Calculated properties

compound	space group	functional	density [g/cm³]	decomposition energy (negative if stable) [meV/atom]	E_coh per atom [eV atom⁻¹]
Mg3Te2Se	Cmc2_1	r2SCAN+rVV10	3.66	13	3.36